Computed values

At the r²SCAN level, an O atom (bonded to 1 In, 1 Ga and 1 Zn; 2.75 Å from the defect) at an O vacancy (charge +2; the missing O was bonded to 2 In and 2 Zn; nearest metals Zn at 1.6 Å, Zn at 1.9 Å, In at 2.5 Å, In at 2.6 Å and Ga at 3.0 Å) in melt-quenched amorphous InGaZnO4 (quench rate 270 K/ps) (remark: not checked against measurements; a learned potential made the glass; includes a lasting rearrangement of the glass; without the cell's charged background, about 0.2 eV higher per unit of positive charge; with the core hole its sign may differ) shows an initial-state O 1s core-level shift (CLS) from the mean O binding energy in the defect-free film of -0.36 eV and an initial-state contribution to the O 1s binding energy shift, referenced to the same atom with no defect present of 0.04 eV.